Within GGA-PBEsol, AuBSe2 in P3m1 is found to have a N(E) within ~0.2 eV of E<sub>F</sub> of 0.245 states/eV per atom.
Within GGA-PBE, Pb2ZrTiO6 in P4/mmm (remark: doubtful) is found to have an average electron effective mass of 0.28 m₀.